Computed values

crystal, system, theory, remark, equilibrium charge state for E_F = E_VBM of 4H-SiC [e], defect charge state with the Fermi level at the conduction band edge of 4H-SiC [e]
extra carbon atom in an interstitial position near the SiO2/SiC(1-100) boundary (4H polytype), "0.9 Å into the 4H-SiC from interface 1, bonded to 3 C at charge +2, bonded to 3 C + 1 Si at charge -2", r²SCAN, one site in one model; shallow levels aren't counted; includes a wider rearrangement of the stack; the defect moves or rebonds away from this site, 2, -1